Calculated properties

[r2SCAN on HSE06 geometries] monoclinic hafnium oxide (P21/c), sulfur dopant on an oxygen site, charge -1, spin 1/2, on the O site with 3 Hf at a mean 2.08 Å, about C1 symmetry, nucleus: S with 3 Hf at 2.37 to 2.52 Å and 2 O at 2.66 to 2.70 Å, part of the defect, 2.39 Å from the atom with the most spin: quadrupole coupling eQVzz/h of ³³S = -6.83 MHz, net spin on the atom (in its Voronoi cell) = 0.014 electrons
[r2SCAN+rVV10 on r2SCAN geometries] silicon (100) (clean p(2×2) asymmetric-dimer starting surface, HF uptake 0.8 nm⁻²), recoil ejection of F from the surface, T = 0 K, cell area A = 1.18 nm², outward recoil ⊥ surface, outermost F bound to 1 surface Si (remark: the same calculation in r2SCAN missed its lab check on differences between elements' cohesive energies): frozen-atom removal energy (to take neutral F far away with every atom frozen) = 5.83 eV
[r²SCAN] amorphous InGaZnO4, Zn atom (bonded to 6 O; to 5 O without the defect; 3.98 Å from the defect) at interstitial H (charge -1; as H on metal; nearest metals Zn at 1.7 Å, Zn at 1.8 Å, In at 2.2 Å, Zn at 2.5 Å and In at 3.2 Å) (remark: such values missed their lab check; a learned potential made the glass; usually not the lowest form at this charge): quadrupole coupling C_Q of ⁶⁷Zn = 9.4 MHz, field-gradient asymmetry η = 0.56
[r2SCAN on r2SCAN+rVV10 geometries] adsorbate-free Ru (0001) facet, surface Ru atom (bonded to 9 Ru, and to W of the adsorbate; level with the adsorbate-free surface's top heavy atom; one of 2 alike) beside the adsorbed product of the step WCl4* → WCl3* + Cl* (earlier: WCl5 dissociates at its bond to Cl), θ = 0.99 nm⁻² (remark: the product may have lower forms): Bader charge of Ru (ground state) = -0.14 e, Bader charge of Ru (with the core hole, counting its charge) = -0.43 e, range of the initial-state Ru 3d5/2 shifts over the like atoms (highest less lowest) = 0.10 eV
[HISS] quartz (silica) (P3221), native oxygen interstitial, spin-polarized, total moment 0 μB at charge state 0 and 1 μB at charge state -1 (remark: a lower electronic state was found; one vibration describes it poorly; from an extrapolated curve; such values missed their lab check): Huang Rhys factor (charge -1, from the geometry of charge 0) = 130
[transition-state theory on PBE0-D3(BJ)] gas-phase reaction Ru(acac)3 + H2 → RuH(acac)2 + Hacac, acac: acetylacetonato (remark: not checked against measurements; oxidative addition wasn't searched): log10 of the rate per molecule in s⁻¹ under 100 Pa of the co-reactant (200 °C) = -6.1, log10 of the rate per molecule in s⁻¹ under 100 Pa of the co-reactant (300 °C) = -4.3, log10 of the rate per molecule in s⁻¹ under 100 Pa of the co-reactant (400 °C) = -3.0
[B2GP-PLYP-D3(BJ)//ωB97X-D3(BJ)] the gas-phase dissociative ionization e⁻ + ZnMe(nPr) → ZnMe⁺ + nPr + 2 e⁻ (remark: not checked against measurements): thermochemical threshold energy at 0 K = 10.09 eV
[r2SCAN+rVV10 on rescaled rev-vdW-DF2 geometries] S absorbed interstitially just under the Si-terminated CoSi2(111) surface, S areal density 2.0 nm⁻², energetically preferred site in the top 2.58 Å of the solid (remark: the same calculation in rev-vdW-DF2 missed its lab check on pure metals; the thin clean slab is slightly more stable with its upper planes slid; metastable, as a structure with a displaced host atom lies over 1 eV lower): absorption energy (S taken from gaseous H2S minus H2, negative if exothermic) = 3.73 eV, energy relative to S on the surface = 4.86 eV
[TASK on r2SCAN geometries] tungsten-doped R3m InGaZnO4 with a dopant concentration of 1.4×10²¹ cm⁻³ (11.1% of the gallium sites), crystalline, separate Ga and Zn layers, periodic dopants (q = 0, site sym. m), undoped r2SCAN cell, w/o SOC (remark: the same calculation in HSE06 missed its lab check; another form is close in energy, and other methods may prefer it): Fermi level above the valence band edge = 3.895 eV, rise of the absorption edge = 1.219 eV
[r2SCAN-D4/SMD//B3LYP-D4] HF2⁻-induced Si–O bond scission in Si(CH3)3–OH (low-k OSG cluster model) in aqueous solution, 3 additional explicit water molecules, 1 M etchant, direct pathway without adduct formation (remark: this method missed its lab check; the change with temperature is unreliable): log10 of the Eyring rate per bond in s⁻¹ (80 °C, 1 mol/L of etchant) = -0.1
[r2SCAN+rVV10] w-Al0.67Sc0.33N(0001) capacitor (Pt(111) electrodes, shorted, V = 0), 8 cation planes thick, ordered alloy with zigzag chains of the rarer cation, fcc Pt strained to fit the film, abrupt single-domain model, with 2/3 N added for each outermost cation at its top interface, polarized away from the top interface, at the interface that the polarization points away from (remark: not checked against measurements; an electrode reconstructed): areal density of contacts from the film's Sc to the electrode's Pt = 7.2 per nm², shortest length of contacts from the film's Sc to the electrode's Pt = 3.22 Å, mean length of contacts from the film's Sc to the electrode's Pt = 3.40 Å
[LAK on r2SCAN geometries] amorphous In-Ga-Zn oxide (In:Ga:Zn = 1:4:1), Ga atom (neighbours O at 1.79, 1.83, 1.88 and 1.90 Å; nearest metal Ga at 2.91 Å; 2.97 Å from the defect) at interstitial H (charge +1; as a hydroxyl; nearest metals Ga at 2.4 Å, Ga at 2.6 Å, In at 2.6 Å, Ga at 2.8 Å and Ga at 2.9 Å) (remark: such values missed their lab check; a learned potential made the glass; includes a lasting rearrangement of the glass): quadrupole coupling C_Q of ⁷¹Ga = 21.7 MHz, field-gradient asymmetry η = 0.29